Simulation summary

PBEsol+D3(BJ) predicts that Li6BiSb (P4/mmm) (remark: doubtful: it includes the strain energy of another functional's geometry) has an excess enthalpy over a mechanical mixture of Fm-3m Li3Sb and Fm-3m Li3Bi of 0.657 meV/atom.